Simulation summary

formula  symmetry  system  theory  remark  result
O interstitial in amorphous In<sub>2</sub>O<sub>3</sub>  -  where, in charge state 0, a peroxide bond joins an O with 2.15 and 2.40 Å bonds to In and an O with 2.20, 2.23 and 2.26 Å bonds to In  HISS  a learned potential made the glass; not checked against measurements, and a related check on crystals missed; one site in one model  transition level below conduction band (0/-2) 0.72 eV; transition level above valence band (0/-2) 2.13 eV
dissociation of gaseous GeCl<sub>3</sub>(NC<sub>4</sub>H<sub>8</sub>)⁺ into GeCl<sub>2</sub>(NC<sub>4</sub>H<sub>8</sub>) and Cl⁺  -  ligand: pyrrolidino  ωB97M-V//ωB97X-D3(BJ)  not checked against measurements  dissociation energy at 0 K 8.64 eV
gas-phase reaction V(OMe)4 + H2O → V(OH)(OMe)3 + MeOH  -  -  ωB97M(2)//PBE0-D3(BJ)  not checked against measurements; the barrier from the reactants' complex may be much higher  activation enthalpy at 298 K (one step, from separated reactants) 15.6 kJ/mol
the gas-phase dissociative electron attachment e⁻ + Si(O)HMe → Si(O)H + CH3⁻  -  -  B2GP-PLYP-D3(BJ)//ωB97X-D3(BJ)  not checked against measurements  thermochemical threshold energy at 0 K 3.56 eV
hydroxylated α-Al<sub>2</sub>O<sub>3</sub>(0001) surface with 15.3 bridging OH groups per nm²  -  band of the O-H stretch of hydrogen-bonded OH bonded to two Al (one mode per cell) at the reacting site before the step O-H* + O-HfCl3* → (O)2HfCl2* + HCl (earlier: HfCl4 binds at O-H and loses Cl as HCl), supercell cross-section 1.4 nm²  r2SCAN+rVV10  -  mean length of the stretching bonds 0.972 Å; Cartesian force constant between the bond's two atoms (along the bond) 44.3 eV/Å²; hydrogen-bond length from H to O 2.07 Å
silicon (space group Fd-3m) substitutionally doped with antimony to 7.7×10²⁰ atoms/cm³ (1.56 atomic percent)  -  neutral dopants on a regular lattice, r2SCAN cell of the dopant-free crystal, SOC off  HSE06 on r2SCAN geometries  not checked against measurements  number of free electrons per dopant 1; computed band gap of the undoped host 1.142 eV
non-crystalline Si<sub>3</sub>N<sub>4</sub> with 4.3 surface NH<sub>2</sub> and 4.3 surface NH per square nanometer  -  tetrakis(dimethylamido)hafnium adsorbed on a full inhibitor layer of CF3COOH (bound by CF3COOH + NH2* → C2O2F3* + NH3; 3.4 per nm²), less one molecule per cell,, simulation cell cross-section 1.16 nm²  transition-state theory on HSE06-D3(BJ)//r2SCAN+rVV10  not checked against measurements; one patch of a glass that a learned potential made; the slab has a lower form; with estimated vibrations  Arrhenius activation energy of molecular desorption (250 °C) 0.64 eV; log10 of the rate constant of molecular desorption in s⁻¹ (150 °C) 11.4; log10 of the rate constant of molecular desorption in s⁻¹ (250 °C) 12.9
layered hexagonal (held flat) GaN with In on 16.7% of the cation sites  -  stress-free, one quasi-random Ga40In8N48 cell  HSE06 on r2SCAN+rVV10 geometries  not checked against measurements  energy relative to the wurtzite phase 461.7 meV per formula unit
periodic (100) heterostructure of rutile-structured TiO<sub>2</sub> and HfO<sub>2</sub>  -  1 and 1 cation planes in turn, stress-free, space group Cmm2, the ideal rutile cell's axes, single domain at 0 K and fixed strain  LDA  the same calculation in r2SCAN+rVV10 missed its lab check; the cell is polar, so this may be a frozen ferroelectric's response; undoped rutile TiO2 comes out much too soft  permittivity between fields of ±1 MV/cm (normal to the layers) 37.6; polarization induced by 1 MV/cm (normal to the layers) 3.24 μC/cm²; energy density stored at 1 MV/cm (normal to the layers) 1.62 J/cm³
Zr–N bond breaking by HF(aq) aided by H<sub>3</sub>O⁺(aq) at an oxidized zirconium nitride surface (cluster model: Zr(OH)<sub>3</sub>-NH<sub>2</sub>)  -  reactants plus 3 explicit H2O, preformed etchant complex conc. 1 M, incoming group attaches to the metal first  ωB97M-V/C-PCM//B3LYP-D4  this method missed its lab check; the metal has fewer neighbors than in many solids, so may react far more easily than its film; the metal may hold too few waters; ωB97M-V's barriers on metals are below measured ones  Gibbs energy barrier at 25 °C (largest rise from the reactants or any minimum reached first) 52.7 kJ/mol; log10 of the Eyring rate per bond in s⁻¹ (25 °C, 1 mol/L of preassociated etchant) 3.6
InAl7N8  Cm  interstitial C, an ordered alloy, with the pure elements as reservoirs  rev-vdW-DF2 with HSE06 band edges  a lower state may be missing; not checked against measurements  formation energy with Fermi level in mid gap 5.10 eV; most stable charge with Fermi level in mid gap 1 e
oxygen vacancy in amorphous Ga–Zn–O (Ga:Zn = 5:1)  -  -  HSE06 + transition-state theory with r2SCAN prefactors  a learned potential made the glass; not checked against measurements  standard deviation over samples of the activation energy of the defect's diffusivity (charge +2, 100 to 400 °C) 0.27 eV
a-InGaZnO<sub>4</sub> cooled at a rate of 270 × 10¹² K/s  -  Zn atom (with a share of the trapped electrons; neighbours O at 1.97, 2.13 and 2.17 Å; nearest metal In at 2.63 Å; 1.83 Å from the defect) at an O vacancy holding one H (charge -1; as H on metal; the missing O was bonded to 2 In, 1 Ga and 1 Zn; nearest metals Zn at 1.8 Å, In at 1.8 Å, Ga at 1.9 Å, In at 2.7 Å and Ga at 3.3 Å)  r²SCAN  such values missed their lab check; a learned potential made the glass; it may ionize in a larger cell; metals trap two of the electrons, and in HSE06 such forms are almost never as stable as charge +1; includes a lasting rearrangement of the glass  quadrupole coupling C_Q of ⁶⁷Zn -16.9 MHz; field-gradient asymmetry η 0.54
wurtzite GaN  P63mc  Ge on N's site, net spin 2 μB at charge +1 and 1 μB at charge 0  r²SCAN  such values missed their lab check  emission width at 0 K (electron capture at charge +1) 0.37 eV
hexagonal lanthana  P-3m1  La-site Mn (Mn<sub>La</sub>), energetically preferred configuration in each charge state  r²SCAN  not checked against measurements  relaxation volume (charge -1, Fermi level at the valence band top) -2.9 Å³; relaxation volume (charge -1, Fermi level at the conduction band bottom) -3.2 Å³
gaseous Rh(NH3)  -  name: amminerhodium  ωB97M-V//ωB97X-D3(BJ)  -  Rh 4d share of the orbital emptied by vertical ionization 59 %; Rh 5s share of the orbital emptied by vertical ionization 36 %; root-mean-square radius of the orbital emptied by vertical ionization 1.5 Å
a-InGaZnO (In:Ga:Zn = 3:1:1) with one O atom replaced by N  -  on a threefold-coordinated O site with In neighbors at 2.06, 2.06 and 2.17 Å in the pristine host  r²SCAN  a learned potential made the glass; not checked against measurements, and a related check on crystals missed; a single hole may be bound too weakly; one site in one model  effective correlation energy U 0.28 eV
(11-27)[1-100] symmetrical tilt boundary in hexagonal close-packed hafnium  -  -  PBEsol + Landauer transport  the same calculation in r2SCAN missed its lab check; may depend on the cell's size  specific resistance 2.14 fΩ m²; mean electron reflection probability 56.0 %; Landauer conductance per area 0.2618 ×10¹⁵ S/m²
amorphous oxide with a metal composition of In:Ga:Zn = 3:2:1  -  quenched, defect-free, sample ID 1  HSE06 ΔSCF on r2SCAN geometries  such values missed their lab check; a learned potential made the glass  change in the mean binding-energy difference O 1s less In 3d (relative to crystalline In2O3) 0.07 eV; change in the mean binding-energy difference O 1s less Ga 2p (relative to crystalline β-Ga2O3) -0.41 eV; change in the mean binding-energy difference O 1s less Zn 2p (relative to crystalline ZnO) -0.32 eV
clean (101) facet of anatase-phase TiO<sub>2</sub>  -  ordered monolayer of the sulfonic acid C8H18O3S (R-SO3H → RSO3* + H*, R = octyl, H* on a surface anion), grafting density 3.45 molecules/nm², 2 per simulation cell  rev-vdW-DF2  not checked against measurements  reaction energy per molecule (from the uncoated surface and the gas, negative if favourable) -2.35 eV; reaction energy per area (from the uncoated surface and the gas, negative if favourable) -8.1 eV/nm²
bare Ru(0001)  -  HfCl4 adsorbed on a full inhibitor layer of hexanethiol (bound by HexSH → C6H13S* + ½ H2; 5.7 per nm²), less one molecule per cell,, 1.57 nm² cell  rev-vdW-DF2//r2SCAN+rVV10  not checked against measurements  molecular adsorption energy (negative if bound) -0.45 eV
peroxide O-O dimer (self-trapped holes, defect charge +2) in amorphous In-Ga-O (3:1 In:Ga)  -  Fermi level at the conduction band minimum, against the perfect film  HISS  a learned potential made the glass; not checked against measurements, and a related check on crystals missed  standard deviation over sites at the top of the valence band of the formation energy (charge +2) 0.27 eV
amorphous In-Ga-Zn oxide (In:Ga:Zn = 4:2:3)  -  O atom (bonded to 2 In, 1 Ga and 1 Zn; 2.57 Å from the defect) at an O vacancy (charge +2; the missing O was bonded to 2 In and 2 Zn; nearest metals In at 2.2 Å, Zn at 2.3 Å, Zn at 2.4 Å, In at 2.5 Å and In at 3.4 Å)  LAK on r2SCAN geometries  such values missed their lab check; a learned potential made the glass  quadrupole coupling C_Q of ¹⁷O 3.35 MHz
initially clean Cu(110) after adsorption of 2.8 O atoms per nm²  -  reaction O(g) → O(surface), 0.72 nm^2 surface supercell  RPBE//r2SCAN+rVV10  r2SCAN+rVV10 missed its lab check; a rebuilt layer, which a real surface needn't reach  mean reaction energy (from zero up to this coverage) -4.31 eV
tungsten disilicide  I4/mmm  C11b-type, stress-relaxed [001] tensile test, constant hydrostatic P = 8 GPa, stress and strain referenced to the unstretched crystal at P  RPBE  -  true tensile stress (at 1% tensile strain) 5.23 GPa; true tensile stress (at 2.5% tensile strain) 12.2 GPa; true tensile stress (at 5% tensile strain) 21.6 GPa; true tensile stress (at 7.5% tensile strain) 28.9 GPa
amorphous WO<sub>3</sub> with an OH density of 4.1 nm⁻², as a model of native W oxide  -  reaction OH* + H2 → H* + H2O, simulation cell cross-section 1.46 nm²  ωB97M-V//r2SCAN+rVV10  not checked against measurements; one patch of a glass that a learned potential made  reaction energy (from the separated reactants to the separated products) 1.02 eV
Si<sub>30</sub>C<sub>10</sub>O<sub>55</sub>H<sub>30</sub> supercell representing OSG (SiCOH) with 1 terminal methyl per 3 Si  -  reaction Si-O + NH3 → Si-NH2 + H-O of one molecule with one Si-O bond, at the top of the barrier, for one 1.62 Å bond picked for a low TS, first shell of attacked Si: 4 O, of leaving O: 2 Si, angle at that O: 122°  r2SCAN+rVV10  the glass is a bond-switching model  Bader charge of the attacked Si 3.22 e; Bader charge of the leaving O -1.54 e; Bader charge of the molecule's N -1.52 e; Bader charge of the transferred H 0.62 e
amorphous SiO<sub>2</sub> surface with 4.1 OH groups per nm² after Ru(tmm)(CO)<sub>3</sub> reacts with O-H* to form O-Ru(CO)<sub>3</sub>(tmm·H)*  -  reaction Ru(CO)3(tmm·H)* + H2 → Ru(CO)2(tmm·H)(H2)* + CO, surface cell area 1.45 nm², p = 10 Pa  transition-state theory on optB88-vdW//r2SCAN+rVV10  not checked against measurements; a lower path may exist; one patch of a glass that a learned potential made; the ligand could probably leave far faster unaided; the slab has a lower form; with estimated vibrations  log10 of the rate constant of the reaction from the adsorbed state in s⁻¹ (250 °C) -3.0
reaction Ir(CO)* → Ir* + CO* on Ir(111) precovered with 5.8 CO per nm²  -  cell cross-section 1.03 nm^2  rev-vdW-DF2  this method missed its lab check on clean surfaces' barriers  activation barrier from the adsorbed reactant 0.83 eV; energy of the transition state less that on the clean surface, both relative to the gas 0.59 eV
interstitial H at the interfaces of SiO<sub>2</sub> with both polar surfaces of 4H-SiC  -  4.6 Å into the 4H-SiC from interface 1, the Si face, (0001), of 4H-SiC against SiO2, bonded to 1 C + 1 Si at charge +1, bonded to 3 Si at charge -1  TASK  one site in one model; its depth differs with its charge; the same calculation in HSE06 missed its lab check  effective correlation energy U (charge 0) -1.14 eV
L12 Ir<sub>3</sub>Ta  Pm-3m  -  r2SCAN + Boltzmann transport with electron-phonon scattering  this method missed its lab check  phonon-limited resistivity at 295 K 7.73 μΩ cm; electron mean free path at 295 K, as ρλ over the phonon-limited resistivity 17.8 nm
surface reaction TaBr<sub>5</sub>_ads + Al_ads → TaBr<sub>4</sub>_ads + AlBr_ads on Al-terminated Al<sub>3</sub>Ta(110)  -  -  harmonic transition-state theory on optB88-vdW//rev-vdW-DF2  the same calculation in rev-vdW-DF2 missed its lab check on barriers; the saddle has no imaginary mode on a rigid slab; a lower path, on which other bonds change too, may exist; further bonds break past the saddle  log10 of the forward rate constant in s⁻¹ (200 °C, per site at unit coverages) 5.8; log10 of the forward rate constant in s⁻¹ (300 °C, per site at unit coverages) 7.0; log10 of the forward rate constant in s⁻¹ (400 °C, per site at unit coverages) 7.7